Computed values

r2SCAN predicts that Ga2 Zr1 in P4/mmm has a theoretical density of 6.66 g cm⁻³ and a cohesive energy E_c of 4.07 eV/atom.